Calculated properties

With LAK on r2SCAN geometries, we obtain for a Zn atom (neighbours O at 1.96, 1.96, 2.00 and 2.12 Å; H at 1.93 Å; nearest metal Ga at 2.83 Å; 1.93 Å from the defect) at interstitial H (charge 0; as H on metal; nearest metals Zn at 1.9 Å, Ga at 2.2 Å, Ga at 2.8 Å, Ga at 2.9 Å and Ga at 3.0 Å) in a-GaZnO (Ga:Zn = 5:1) (remark: a learned potential made the glass; this form is never the stable one in HSE06) a s-like net spin within the atom's PAW radius of -0.009 electrons, a p-projected spin density integrated over the atomic PAW sphere of -0.004 electrons and an on-site d spin population (PAW sphere) of 0.038 electrons.
Calculations on a Zn atom (neighbours O at 1.94, 1.94 and 1.97 Å; nearest metal Ga at 2.62 Å; 5.56 Å from the defect) at an O vacancy holding one H (charge 0; as H on metal; the missing O was bonded to 2 Ga and 2 Zn; nearest metals Zn at 1.8 Å, Zn at 2.2 Å, Ga at 2.7 Å, Ga at 3.1 Å and Ga at 3.4 Å) in amorphous phase of In-Ga-Zn-O with 1:3:6 cation stoichiometry with HSE06 on r2SCAN geometries (remark: a learned potential made the glass; this form is never the stable one in HSE06) yield a s-like net spin within the atom's PAW radius of 0.030 electrons, a p-projected spin density integrated over the atomic PAW sphere of 0.032 electrons and an on-site d spin population (PAW sphere) of 0.024 electrons.